First-principles data

1. first activated complex in the rupture of the In-N bond of the InN model cluster InCl2(H2O)-NHIn(OH)2(H2O) by the combined action of HF and H3O⁺ in aqueous medium, 3 further explicit waters, etchant at 1 mol/L, its parts already together, a path on which the metal first binds the new group; at this point: In-F forms: ωB97M-V/SMD//B3LYP-D4 In-N WBO (bond to leaving group) 0.49, IAO net charge q(In) of the central atom 1.31 e, intrinsic atomic orbital (IAO) charge of the departing nitrogen -0.99 e, WBI of the forming In–F bond 0.10
2. first transition state in the aqueous oxidation of the In-N bond of InCl2(H2O)-NH2 (a cluster model of InN) by H2O2, 3 further explicit waters, etchant at 1 mol/L, multistep oxidation; at this point: In-O forms and H transfer: ωB97M-V/SMD//B3LYP-D4 In-N WBO (bond to leaving group) 0.36, IAO net charge q(In) of the central atom 1.32 e, intrinsic atomic orbital (IAO) charge of the departing nitrogen -0.81 e, WBI of the forming In–O bond 0.16
3. transition state of neutral hydrolysis of the In-N bond in In(OH)2(H2O)-NHIn(OH)2(H2O) (InN cluster) in aqueous solution, 3 further explicit waters, in pure water, hydrolysis; at this point: In-N breaks and H transfer: ωB97M-V/SMD//B3LYP-D4 In-N WBO (bond to leaving group) 0.12, IAO net charge q(In) of the central atom 1.56 e, intrinsic atomic orbital (IAO) charge of the departing nitrogen -1.02 e
4. third first-order saddle point in the Br2-driven aqueous oxidation of the In-N bond of the InN cluster model In(OH)2(H2O)-NH2, 3 further explicit waters, etchant at 1 mol/L, multistep oxidation; at this point: In-Br forms and In-O breaks: ωB97M-V/SMD//B3LYP-D4 In-N WBO (bond to leaving group) 0.25, IAO net charge q(In) of the central atom 1.45 e, intrinsic atomic orbital (IAO) charge of the departing nitrogen -0.68 e, WBI of the forming In–Br bond 0.28